[HSE06] ZnIr2Se4 (#227): calculated Eg = 1.65 eV